DFT results

Task: estimate the r²SCAN+D3(BJ) result for Cd4Mg2STe5 (P3m1, no. 156) (remark: doubtful: it includes the strain energy of another functional's geometry).
Answer: energy of formation -0.74 eV per atom

Task: estimate the r²SCAN+SOC result for LaAu2Zn3 (P6/mmm, no. 191).
Answer: energy of formation -0.55 eV per atom

Q: What does PET-OMat-S+D3(BJ) (machine-learned potential) give for RbBaSb (P4/nmm, no. 129)?
A: The energy of formation is -0.72 eV per atom.

Task: estimate the DFT (LDA) result for Mg2BeHgZn2Te4S2 (P1, no. 1) (remark: doubtful: it includes the strain energy of another functional's geometry).
Answer: energy of formation -0.64 eV per atom

Q: What does DFT (r2SCAN) give for HfV2Se4 (Imma, no. 74) (remark: doubtful: it includes the strain energy of another functional's geometry)?
A: The energy of formation is -1.08 eV per atom.

Task: estimate the DFT (PBEsol) result for YSc2InN4 (P-42m, no. 111).
Answer: energy of formation -1.21 eV per atom

Task: estimate the r²SCAN+rVV10 result for ordered Ba2Si0.25Ge0.75O4 (Pm, no. 6).
Answer: energy of formation -2.92 eV per atom

Q: What does rVV10 give for Rb2NaAgTiSe4 (C222, no. 21)?
A: The energy of formation is -1.05 eV per atom.

Q: What does DFT (r2SCAN) give for BaCa3BiTe2Br (Immm)?
A: The energy of formation is -1.75 eV per atom.

Q: What does DFT (PBEsol) give for BAl6P6As (R3m, no. 160)?
A: The energy of formation is -0.40 eV per atom.

Task: estimate the DFT (LDA) result for RbCdInBr6 (P312) (remark: doubtful: it includes the strain energy of another functional's geometry).
Answer: energy of formation -1.30 eV per atom

Task: estimate the SevenNet-l3i5 (machine-learned potential) result for CuSc3As2Te2 (P-4m2).
Answer: energy of formation -0.73 eV per atom

Q: What does optB86b-vdW give for CaY2Zn2Au (I4mm, no. 107) (remark: doubtful: it includes the strain energy of another functional's geometry)?
A: The energy of formation is -0.53 eV per atom.

Task: estimate the DFT (r2SCAN) result for TlMgGaI2Br4 (C2, no. 5).
Answer: energy of formation -1.16 eV per atom

Q: What does DFT (PBEsol) give for Sc5Ru (C2/m, no. 12)?
A: The energy of formation is -0.21 eV per atom.

Task: estimate the r²SCAN+D3(BJ) result for CdAu2GeS2Se2 (C2, no. 5) (remark: doubtful: it includes the strain energy of another functional's geometry).
Answer: energy of formation -0.35 eV per atom

Task: estimate the PET-OMat-S (machine-learned potential) result for Sn5C3Ge2 (I-4m2, no. 119).
Answer: energy of formation 0.64 eV per atom

Q: What does DFT (r2SCAN) give for SnCSi (P3m1, no. 156)?
A: The energy of formation is 0.69 eV per atom.

Task: estimate the HSE06+D3(BJ) result for Sr2AsPS6 (R3).
Answer: energy of formation -1.21 eV per atom

Q: What does r²SCAN+D3(BJ) give for Pd2PtTeS5 (Cm)?
A: The energy of formation is -0.39 eV per atom.

Q: What does DFT (PBEsol) give for Mn3FeB4 (Pm, no. 6)?
A: The energy of formation is -0.54 eV per atom.

Q: What does hybrid DFT (HSE06) give for Na2LiInI4 (I4/mmm, no. 139)?
A: The energy of formation is -1.20 eV per atom.

Task: estimate the DFT (LDA) result for W4Ru (I4/m, no. 87) (remark: doubtful: it includes the strain energy of another functional's geometry).
Answer: energy of formation 0.15 eV per atom

Q: What does MACE-MPA-0 (machine-learned potential) give for CaInO2Cl (C2/m, no. 12)?
A: The energy of formation is -2.24 eV per atom.